Calculations on an O atom (of a hydroxyl; neighbours Ga at 1.84 Å (which has 4 O), In at 2.17 Å (6 O); H at 0.997 Å; 1.0 Å from the defect) at interstitial H (charge +1; as a hydroxyl; nearest metals Zn at 2.4 Å, Ga at 2.4 Å, In at 2.7 Å, Zn at 3.1 Å and In at 3.1 Å) in amorphous In-Ga-Zn-O (In:Ga:Zn = 1:3:2) with LAK on r2SCAN geometries (remark: such values missed their lab check; a learned potential made the glass; the sign means little, as η is near 1) yield a quadrupole coupling C_Q of ¹⁷O of -4.59 MHz and a field-gradient asymmetry η of 0.75.
With LAK on r2SCAN geometries, we obtain for an O atom (bonded to 2 In, 1 Ga and 1 Zn; 3.89 Å from the defect) at interstitial H (charge -1; as H on metal; nearest metals Ga at 1.5 Å, Zn at 2.3 Å, Ga at 2.5 Å, Ga at 2.9 Å and Zn at 3.0 Å) in amorphous InGaZnO4 (remark: such values missed their lab check; a learned potential made the glass; the structure isn't a minimum in HSE06; usually not the lowest form at this charge) a quadrupole coupling C_Q of ¹⁷O of 1.81 MHz.
With HSE06 on r2SCAN geometries, we obtain for an O atom (bonded to 3 In; 2.51 Å from the defect) at an O vacancy (charge +2; the missing O was bonded to 4 In; nearest metals In at 2.2 Å, In at 2.5 Å, In at 2.6 Å, In at 2.6 Å and In at 3.7 Å) in amorphous In-Ga-Zn oxide (In:Ga:Zn = 10:1:1) (remark: such values missed their lab check; a learned potential made the glass) a quadrupole coupling C_Q of ¹⁷O of 6.43 MHz.
Calculations on an O atom (bonded to 2 In and 1 Zn; to 3 In and 1 Zn without the defect; 2.41 Å from the defect) at an O vacancy (charge +2; the missing O was bonded to 3 In and 1 Zn; nearest metals Zn at 1.9 Å, In at 2.3 Å, In at 2.4 Å, In at 2.6 Å and In at 3.4 Å) in amorphous In-Ga-Zn-O (In:Ga:Zn = 3:1:2) with HSE06 on r2SCAN geometries (remark: such values missed their lab check; a learned potential made the glass; includes a lasting rearrangement of the glass) yield a quadrupole coupling C_Q of ¹⁷O of 4.02 MHz.